Q: What does RPBE//rev-vdW-DF2 give for the reaction MoCpCl* → Mo(Cp)* + Cl* on Mo(110) (remark: this method puts whole depositions too far uphill)?
A: The ΔE_rxn (species adsorbed separately) is 0.13 eV.

Task: estimate the rev-vdW-DF2 result for the reaction IrCp(CO)2* → Ir(cyclo[CCHCHCHCH])(CO)2* + H* on Ir(111) (remark: this method puts whole depositions too far uphill).
Answer: ΔE_rxn (species adsorbed separately) -0.34 eV

Q: What does r2SCAN+rVV10//rev-vdW-DF2 give for the dissociation of MoCl4* into MoCl3* and Cl* on Si-terminated hexagonal MoSi2(10-11) (remark: this method puts whole depositions too far uphill; the surface itself rearranges)?
A: The ΔE_rxn (species adsorbed separately) is -1.05 eV.

Q: What does rev-vdW-DF2 on r2SCAN+rVV10 geometries give for the reaction Si-CH3 + HF → Si-F + CH4 of one molecule with one Si-CH3 bond in organosilicate glass (SiCOH) with CH3/Si = 2/3 (Si27C18O45H54 model) (scission of a representative 1.84 Å bond, with 3 O and 1 C around the attacked silicon and 3 H and 1 Si around the leaving carbon, whose other bonds lie 110°, 111° and 111° from it) (remark: the same calculation in r2SCAN+rVV10 missed its lab check on reaction energies; the glass is a bond-switching model)?
A: The reaction energy (relative to the gas-phase molecule and pristine glass, by-product in the gas phase, negative if exothermic) is -1.31 eV.

Q: What does optB88-vdW//r2SCAN+rVV10 give for the reaction O-H* + MoCl5 → O-MoCl4* + HCl at a full inhibitor layer of aniline (bound by aniline + OH* → C6H6N* + H2O; 4.2 per nm²), less one molecule per cell, on a-HfO2 slab with 6.7 surface OH per nm² (1.19 nm² of surface per supercell) (remark: not checked against measurements; one patch of a glass that a learned potential made; other bonds change too)?
A: The reaction energy from the separated reactants to the separated products is -1.36 eV.

Q: What does optB88-vdW//rev-vdW-DF2 give for the reaction CH2CNCH2* → CH2N* + CH2C* on Al-terminated θ-CuAl2(001) (remark: not checked against measurements; the surface itself rearranges)?
A: The ΔE_rxn (species adsorbed separately) is 0.04 eV.

Task: estimate the HSE06-D3(BJ)//r2SCAN+rVV10 result for the reaction O-H* + Hf(MeCp)2Me2 → O-Hf(MeCp)2Me* + CH4 (Hf(MeCp)2Me2 = dimethylbis(methylcyclopentadienyl)hafnium) on hydroxylated monoclinic ZrO2(-111), with 4.5 bridging OH per nm² (1.33 nm² cell) (remark: not checked against measurements).
Answer: ΔE_rxn (separated reactants → adsorbed products) -3.01 eV, reaction energy from the separated reactants to the separated products -2.88 eV and byproduct desorption energy, E_des 0.13 eV

Q: What does rev-vdW-DF2 give for the reaction N(CH3)2* → CH3NCH2* + H* on Si-terminated tetragonal WSi2(112) (remark: not checked against measurements; the surface itself rearranges)?
A: The ΔE_rxn (species adsorbed separately) is 0.25 eV.